First-principles data

* indium zinc oxide (amorphous, 5 In per 1 Zn), In atom (bonded to 5 O; to 6 O without the defect; 2.50 Å from the defect) at an O vacancy holding one H (charge +1; as H on metal; the missing O was bonded to 4 In; nearest metals In at 2.2 Å, In at 2.3 Å, In at 2.5 Å, In at 2.7 Å and Zn at 2.9 Å): DFT (r2SCAN) (remark: not checked against measurements; a learned potential made the glass; without the cell's charged background, about 0.2 eV higher per unit of positive charge; with the core hole its sign may differ) In 1s binding energy shift in the initial-state approximation, relative to the In mean in the pristine film 0.15 eV, initial-state ΔBE(In 1s) vs. the same atom without the defect 0.27 eV
* wurtzite gallium(III) nitride, H–N complex (Hᵢ–Nᵢ), charge +1, spin 1/2, about C1 symmetry, nucleus: Ga with 4 N at 1.91 to 1.92 Å, 1.91 Å from the atom with the most spin: hybrid DFT (HSE06) (remark: the isotropic part lacks core polarization) isotropic hf interaction constant a of ⁶⁹Ga -67.5 MHz, dipolar hyperfine coupling T(⁶⁹Ga) (A∥ = A_iso + 2T) -1.83 MHz
* bare Cu(100), ordered monolayer of the carboxylic acid C11H5F17O2 (R-COOH → RCOO* + ½ H2, R = 1H,1H,2H,2H-perfluorodecyl): BEEF-vdW on rev-vdW-DF2 geometries (remark: this kind of calculation missed its lab check) surface coverage that minimizes the energy per molecule (out of 2.25, 2.63 and 3.16) 2.63 molecules/nm²
* a-Si:H with 10 at.% H (H₁₂Si₁₀₈ model), reaction Si-Si + HF → Si-F + H-Si of one molecule with one Si-Si bond, mean of representative bonds, n = 2: r²SCAN on r²SCAN+rVV10 geometries (remark: barely checked against measurements; a learned potential made the glass; probably about 0.2 eV too low, to judge by coupled cluster on molecules; many such bonds gave no path) activation energy relative to the molecule's lowest-energy state next to the bond 0.68 eV
* electron-induced cleavage of a free Pd(OH)₂ molecule into neutral Pd(OH), the OH⁺ fragment ion and 2 outgoing electrons: B2GP-PLYP-D3(BJ)//ωB97X-D3(BJ) (remark: not checked against measurements) thermochemical threshold at 0 K 15.36 eV
* a-InGaZnO (In:Ga:Zn = 4:1:1), In atom (bonded to 5 O at 2.08 to 2.27 Å), quenched sample no. 2, free of defects: LAK on r²SCAN geometries (remark: such values missed their lab check, which had only other elements; a learned potential made the glass) ¹¹⁵In quadrupole coupling C_Q (eQV_zz/h) -92 MHz
* monoclinic (P21/c) HfO2 with Mo on 12.5% of the cation sites and compensating vacancies on 6.25% of the cation sites, stress-free, one quasi-random Hf26Mo4O64 cell: DFT (LDA) (remark: not checked against measurements) minimum pseudocubic lattice parameter 5.014 angstrom, second-longest pseudocubic lattice parameter 5.112 angstrom, longest pseudocubic axis 5.222 angstrom
* an O vacancy in amorphous InGaZnO4 of low density (5.24 g/cm³), mean over samples: DFT (r2SCAN) (remark: a learned potential made the glass; not checked against measurements) migration energy for long-range transport measured from the global-minimum site, charge state +2 1.60 eV
* interstitially incorporated Ge in amorphous Ru₅₀Ta₅₀, initially placed in the largest voids and relaxed, averaged over sites: DFT (r2SCAN) (remark: not checked against measurements; a learned potential made the glass) E_sol vs. bulk Ge -0.38 eV, solution energy at the transition state of the lowest-barrier hop (bulk Ge reference) 0.94 eV
* HfI₄ on W(110) precovered with 0.5 ML O in threefold hollow sites, (2×1) cell, adsorbed as the whole molecule, 0.88 per square nanometre: r²SCAN+rVV10 shortest I-W bond length between adsorbate and surface 2.91 angstrom, shortest Hf-O bond length between adsorbate and surface 2.03 angstrom, largest-magnitude change in Hf-I bond length on adsorption (signed) 0.373 angstrom
* gas-phase reaction Hf(NMe2)(OH)3 → Hf(NMe2)(OH)2 + OH: CCSD(T)//PBE0-D3(BJ) (remark: not checked against measurements) bond strength as the dissociation enthalpy at T = 298 K 541.3 kJ mol⁻¹
* a-InGaZnO (In:Ga:Zn = 1:1:2), In atom (bonded to 6 O; 3.91 Å from the defect) at interstitial H (charge -1; as H on metal; nearest metals Zn at 1.6 Å, Zn at 1.9 Å, Zn at 2.6 Å, Ga at 2.8 Å and Zn at 3.2 Å): LAK on r²SCAN geometries (remark: such values missed their lab check, which had only other elements; a learned potential made the glass; usually not the lowest form at this charge) ¹¹⁵In quadrupole coupling C_Q (eQV_zz/h) -293 MHz
* a-InGaZnO (In:Ga:Zn = 4:2:3), In atom (bonded to 6 O at 2.15 to 2.25 Å), quenched sample no. 3, free of defects: HSE06 on r²SCAN geometries (remark: such values missed their lab check, which had only other elements; a learned potential made the glass; the sign means little, as η is near 1) ¹¹⁵In quadrupole coupling C_Q (eQV_zz/h) -90 MHz
* an O vacancy near the interface of Al2O3 on Si(001), 5.4 Å into the amorphous Al2O3 from interface 1, the upper (001) face of Si against Al2O3, at a site bonded to 4 Al, Fermi level at the VBM of Si, against O2 molecules: hybrid DFT (HSE06) (remark: one site in one model; not checked against measurements) ΔH_f (q = +1) 5.53 eV, ΔH_f (q = 0) 6.59 eV
* aqueous half-reaction [Cu(NCS)(H2O)5]⁺ + e⁻ ⇌ [Cu(NCS)(H2O)3] + 2 H2O, ligand, in any protonation state: thiocyanate: ωB97M-V/SMD//B3LYP-D4 with 12 explicit outer waters (remark: the method's mean absolute error on like measurements is 0.19 V) E° vs SHE 0.31 V
* gas-phase oxidative addition MoCp(CO)(NO) + HCl → MoHCpCl(CO)(NO): ωB97M-V//ωB97X-D3(BJ) (ωB97X-V for some structures) quantum tunnelling correction factor at 100 °C from the Eckart model for the highest transition state 1, quantum tunnelling correction factor at 200 °C from the Eckart model for the highest transition state 1, quantum tunnelling correction factor at 300 °C from the Eckart model for the highest transition state 1, quantum tunnelling correction factor at 400 °C from the Eckart model for the highest transition state 1